HISS + transition-state theory with a kT/h prefactor run on regular Hf–O bond near the a-HfO2/a-SiO2 interface (model 2), 0.9 Å into the amorphous HfO2 from interface 1, total charge 0, reaction: among the atoms of Hf-O + H2, a step that breaks Hf-O and H-H and forms Hf-O, Hf-H, Hf-O and O-H (remark: one path at one site in one model; a more direct path may be much lower; may include a change elsewhere in the stack; not checked against measurements) finished: lg(kf/s⁻¹), ZPE-corrected, at 125 °C = 5.8, lg(kf/s⁻¹), ZPE-corrected, at 400 °C = 8.9
HSE06 + transition-state theory with a kT/h prefactor run on arsenic dangling bond backed by two Ga atoms and one As atom, near an Al2O3/GaAs(001) (As-terminated) interface, 1.6 Å into the GaAs from interface 2, the lower As-terminated (001) face of GaAs against Al2O3, total charge 0, reaction: As-H + H′2 → As-H′ + HH′ (remark: one path at one site in one model; an end point may not be fully relaxed; more than one step, with one saddle converged; the path dips below its start; not checked against measurements) finished: lg(kf/s⁻¹), ZPE-corrected, at 125 °C = 3.6, lg(kf/s⁻¹), ZPE-corrected, at 400 °C = 7.7
HSE06 + transition-state theory with a kT/h prefactor run on Si dangling bond (backed by two Si and one O) near the interface of SiO2 on Si(001) under 1.5% biaxial compression, 0.7 Å into the Si from interface 2, total charge 0, reaction: Si• + H2 → Si-H + H (remark: one path at one site in one model; the released atom ends up bonded, not free; this method missed its lab check) finished: lg(kf/s⁻¹), ZPE-corrected, at 125 °C = 9.1, lg(kf/s⁻¹), ZPE-corrected, at 400 °C = 10.9, log10 kr (s⁻¹, ZPE-corrected, T = 125 °C) = 9.5, log10 kr (s⁻¹, ZPE-corrected, T = 400 °C) = 11.1
r2SCAN + transition-state theory with a kT/h prefactor run on near-interface Si dangling bond with three Si back-bonds at HfO2/Si(001), 0.7 Å into the Si from interface 2, the lower (001) face of Si against HfO2, total charge 0, reaction: Si-H → H in one of that atom's back bonds (remark: one path at one site in one model; the same calculation in HSE06 missed its lab check) finished: lg(kf/s⁻¹), ZPE-corrected, at 125 °C = -2.3, lg(kf/s⁻¹), ZPE-corrected, at 400 °C = 4.2
r2SCAN+rVV10 + transition-state theory with a kT/h prefactor run on Si dangling bond (three C back bonds) near the interface of SiO2 with the polar faces of 4H-SiC, 0.8 Å into the 4H-SiC from interface 1, the Si face, (0001), of 4H-SiC against SiO2, total charge 0, reaction: Si-H + H′2 → Si-H′ + HH′ (remark: one path at one site in one model; an end point may not be fully relaxed; the reactants have a lower arrangement; the same calculation in HSE06 missed its lab check) finished: lg(kf/s⁻¹), ZPE-corrected, at 125 °C = -19.7, lg(kf/s⁻¹), ZPE-corrected, at 400 °C = -6.2
HSE06 + transition-state theory with a kT/h prefactor run on Si dangling bond with back-bonds to two Si and one Ge near the interface between SiO2 and Si0.5Ge0.5(001) pseudomorphic to Si, 0.8 Å into the Si0.5Ge0.5 from interface 2, total charge 0, reaction: Si-H + H2O → Si-OH + H2 (remark: one path at one site in one model; not checked against measurements) finished: lg(kf/s⁻¹), ZPE-corrected, at 125 °C = -1.1, lg(kf/s⁻¹), ZPE-corrected, at 400 °C = 4.8, log10 kr (s⁻¹, ZPE-corrected, T = 125 °C) = -4.2, log10 kr (s⁻¹, ZPE-corrected, T = 400 °C) = 3.0
r2SCAN + transition-state theory with a kT/h prefactor run on a Si dangling bond (backed by two Si and one Ge) near the interface of HfO2/SiO2 on Si0.75Ge0.25(001) strained to Si, 0.4 Å into the Si0.75Ge0.25 from interface 1, the upper (001) face of Si0.75Ge0.25 against SiO2, total charge -1, reaction: Si-H + H in a bond of the channel → bare Si + H2 (remark: one path at one site in one model; the bonds that change differ from those named; the same calculation in HSE06 missed its lab check) finished: lg(kf/s⁻¹), ZPE-corrected, at 125 °C = 2.3, lg(kf/s⁻¹), ZPE-corrected, at 400 °C = 6.9, log10 kr (s⁻¹, ZPE-corrected, T = 125 °C) = -2.1, log10 kr (s⁻¹, ZPE-corrected, T = 400 °C) = 4.2
HSE06 + transition-state theory with a kT/h prefactor run on an O vacancy near the interface of Al-doped HfO2/SiO2 on Si(001), 0.2 Å into the amorphous HfO2 from interface 3, the second interface of SiO2 with HfO2, total charge 0, reaction: the O vacancy + H2 → 2 H on its cations (remark: one path at one site in one model; not checked against measurements) finished: lg(kf/s⁻¹), ZPE-corrected, at 125 °C = 8.9, lg(kf/s⁻¹), ZPE-corrected, at 400 °C = 10.8, log10 kr (s⁻¹, ZPE-corrected, T = 125 °C) = 9.5, log10 kr (s⁻¹, ZPE-corrected, T = 400 °C) = 11.1
r2SCAN+rVV10 + transition-state theory with a kT/h prefactor run on a Si dangling bond (backed by two Si and one O) near the interface of Al2O3 on Si(001), 0.6 Å into the Si from interface 1, the upper (001) face of Si against Al2O3, total charge 0, reaction: Si-H + NH3 → Si-NH2 + H2 (remark: one path at one site in one model; the bonds that change differ from those named; not checked against measurements) finished: lg(kf/s⁻¹), ZPE-corrected, at 125 °C = 1.1, lg(kf/s⁻¹), ZPE-corrected, at 400 °C = 6.2
HSE06 + transition-state theory with a kT/h prefactor run on an O vacancy near the interface of SiO2 on Si0.75Ge0.25(001) strained to Si, 5.7 Å into the amorphous SiO2 from interface 1, total charge 0, reaction: Si-Si + HCl → Si-Cl + H-Si (remark: one path at one site in one model; an end point may not be fully relaxed; may include a change elsewhere in the stack; more than one step, with one saddle converged; the reactants have a lower arrangement; not checked against measurements) finished: lg(kf/s⁻¹), ZPE-corrected, at 125 °C = -3.8, lg(kf/s⁻¹), ZPE-corrected, at 400 °C = 3.3